Na₂CaMg (No. 99), (0 0 1)-oriented surface
functional: PET-MAD
energy of the NH₃ dissociation transition state, optimised and evaluated with a machine-learned interatomic potential: 0.92 eV
MLIP molecular adsorption energy of NH₃ (MLIP-relaxed structures): -0.41 eV
MLIP energy of adjacent coadsorbed NH₃ fragments (MLIP-relaxed structures): -1.09 eV

TmNiBN (No. 129), (0 0 1)-oriented surface
functional: PET-MAD
energy of the NH₃ dissociation transition state, optimised and evaluated with a machine-learned interatomic potential: 0.29 eV
MLIP molecular adsorption energy of NH₃ (MLIP-relaxed structures): -0.67 eV
MLIP energy of adjacent coadsorbed NH₃ fragments (MLIP-relaxed structures): 0.23 eV